Calculated properties

Formula; Case; Functional; Remark; Result
fluorinated bixbyite In2O3(111), with 10.1 F per nm²; band of the In-F stretch of F bonded to two In (4 modes per cell), 1.8 nm² cell; PBEsol; "not checked against measurements; one of several forms of this termination; noisy force constants; less sure, as it couples to atoms that were held; rough, from few k-points"; in-plane IR intensity per cell (x + y) 330 km/mol
α-cristobalite SiO2(101) surface with 4.9 single silanol groups per nm²; "band of the bend of OH bonded to Si (mixed with the Si-O stretch of OH bonded to Si; motion of the slab's own bonds; the higher in wavenumber of 2 such; 4 modes per cell) at the reacting site before the step O-H* + SiPh(OMe)3 → O-SiPh(OMe)2* + MeOH, 1.6 nm² cell"; PBEsol; not checked against measurements; infrared band strength per cell for out-of-plane polarisation 82 km/mol
otherwise adsorbate-free Si(001)(2×1); band of the Ge-H stretch of GeH bonded to three Si (one mode per cell) at the reacting site before the step H* + H* → H2(g) (at the two atoms of one dimer (Si-H and Ge-H)), 2.4 nm² cell; rev-vdW-DF2; not checked against measurements; infrared band strength per cell for out-of-plane polarisation 19 km/mol
4H-SiC(0001) with adsorbed H covering the rest of the surface; band of the Si-H stretch of SiH bonded to three C (one mode per cell) at the reacting site before the step Cl* + H* → HCl(g) (at two neighbouring top atoms (Si-Cl and Si-H)), 1.0 nm² cell; r²SCAN+rVV10; not checked against measurements; infrared band strength per cell for out-of-plane polarisation 13 km/mol